Computed values

Mg$_{3}$MnN$_{3}$ (P$\bar{3}$), neutral native Mg interstitial, supercell of 42 atoms by mTASK => net magnetic moment of the simulation cell (spin only) 0.000 μ_B, largest local magnetic moment (spin contribution) 2.559 μ_B
calcium digermanide, thin film exposing the (11$\bar{2}$0) face, about 10 Å thick, with barium in place of the outermost calcium by DFT-PBEsol => average distance from each atom to its closest neighbor 2.667 Å, thickness t measured between outermost atomic centres 9.225 Å, substituent–host nearest-neighbor distance in the film 3.141 Å
hexagonal perovskite Ba$_{5}$Nb$_{4}$O$_{15}$, In-on-Nb substitution (3-fold site), 1 out of 4 by revM06 => theoretical gap between the highest occupied and lowest unoccupied levels 1.712 eV, net magnetic moment of the simulation cell (spin only) 2 μ_B, largest local magnetic moment (spin contribution) 0.585 μ_B
SnPtS$_{2}$Te$_{2}$ (P3m1), Cl-on-S substitution (site 1 of 2), 1 out of 8 by r2SCAN+D3(BJ) => lattice parameter a 3.866 Å, unit-cell edge length c 11.83 Å, ⟨d⟩ from the doped site to its 3 NNs 2.812 Å, volumetric strain based on volume per atom 1.003 %